Calculations on ferrobustamite (Ca₅FeSi₆O₁₈) with r2SCAN+U yield a stiffness matrix element C11 of 228 GPa, a stiffness matrix element C12 of 76.6 GPa, a stiffness matrix element C13 of 54.7 GPa, a stiffness matrix element C22 of 172 GPa, a stiffness matrix element C23 of 59.6 GPa and a stiffness matrix element C33 of 180 GPa.